crystal & space group & case & method & electron affinity [eV] \\
\hline
Li$_2$CdSiS$_4$(0 1 0) surface & Pmn2$_1$, #31 & Li$_2$S$_2$-terminated, with S beneath, from the bulk band edges & HSE06 hybrid DFT & 2.78 \\
RbFeP$_2$O$_7$(1 1 0) surface & P2$_1$/c, #14 & O-terminated, with a half layer of Rb$_2$O$_2$ and Rb beneath, from the bulk band edges & r²SCAN+U & 4.07 \\
Sr$_4$PdO$_6$(10-11) surface & R-3c, #167 & O-terminated, with 2 Sr beneath, from the bulk band edges & r2SCAN meta-GGA & 1.36 \\
AgZn$_2$AlTe$_4$(0 0 1) surface & I-42m, #121 & terminated by a half layer of Zn, with 2 Te beneath, from the bulk band edges & r²SCAN+rVV10 & 3.60 \\
YCuHfS$_4$(0 1 1) surface & Imma, #74 & terminated by a half layer of Y, with Cu beneath, from the bulk band edges & HSE06 hybrid DFT & 3.09 \\
ordered In$_{0.25}$Al$_{0.75}$P(1 1 0) surface & P-43m, #215 & P-terminated, with 2 Al beneath, from the bulk band edges & HSE06 hybrid DFT & 3.73 \\
ordered Sc$_2$Se$_{0.5}$S$_{2.5}$(2 0 1) surface & C2/m, #12 & terminated by a half layer of Se, with S beneath, from the bulk band edges & r2SCAN meta-GGA & 5.90 \\
ordered CuIn$_{0.5}$Ga$_{0.5}$S$_2$(1 0 1) surface & I-4, #82 & S-terminated, with Ga beneath, from the bulk band edges & r2SCAN meta-GGA & 4.61 \\
BiN$_2$F$_3$(0 0 1) surface & P2$_1$/m, #11 & N-terminated, with N and 2 F beneath, from the bulk band edges & r²SCAN+rVV10 & 2.98 \\
Ba$_4$Sb$_2$SiSe$_{11}$(0 1 0) surface & Cmc2$_1$, #36 & Si-terminated, with 2 Se and Se beneath, from the bulk band edges & r²SCAN+rVV10 & 4.05 \\
YI3 & R-3 & (10-11) surface, ending in I over I and Y, from the bulk band edges & r²SCAN+rVV10 & 4.04 \\
Ag$_2$SnTe$_3$(1 1 0) surface & Cmc2$_1$, #36 & AgSnTe$_2$-terminated, with Ag$_2$Te$_2$ beneath, from the bulk band edges & HSE06 hybrid DFT & 4.63 \\